Computed values

ZrOs (space group Pm-3m)
functional: r2SCAN meta-GGA
bulk modulus: 220 GPa

Mg3Co8InB8 (space group P-1)
functional: r2SCAN meta-GGA
bulk modulus: 134 GPa

tetragonal Sc4As3Se (space group I4/mmm)
functional: r2SCAN meta-GGA
bulk modulus: 92 GPa

triclinic Eu2B2O5 (space group P-1)
functional: r2SCAN meta-GGA
bulk modulus: 73 GPa

La3AlO6 (space group Cmc21)
functional: r2SCAN meta-GGA
bulk modulus: 125 GPa

orthorhombic Tc3Co (space group Pmmn)
functional: r2SCAN meta-GGA
bulk modulus: 294 GPa

monoclinic PtAu2Se4 (space group P2/m)
functional: r2SCAN+D4
bulk modulus: 30 GPa

MoSiO5 (space group P4/n)
functional: r2SCAN+U+rVV10
bulk modulus: 57 GPa

monoclinic TaNi2Pd (space group P21/m)
functional: r2SCAN meta-GGA
bulk modulus: 235 GPa

orthorhombic Ti2Mo2N3 (space group Cmmm)
functional: DFT (PBEsol)
bulk modulus: 306 GPa

rhombohedral HfSnO3 (space group R-3)
functional: r2SCAN meta-GGA
bulk modulus: 30 GPa

triclinic LiBiMg7Sn3O16 (space group P1)
functional: r2SCAN meta-GGA
bulk modulus: 133 GPa

Ni2CuGa (space group I4/mmm)
functional: r2SCAN meta-GGA
bulk modulus: 190 GPa

triclinic Zr10Ni4Pt6In6Sb3Te (space group P1)
functional: r2SCAN meta-GGA
bulk modulus: 133 GPa

triclinic Sm3Sc(HO2)(SeO4)4(OH)3·4H2O (space group P1)
functional: r2SCAN+rVV10
bulk modulus: 50 GPa

monoclinic ordered Sn0.25Ge0.5Si0.25 (space group Pc)
functional: r2SCAN meta-GGA
bulk modulus: 68 GPa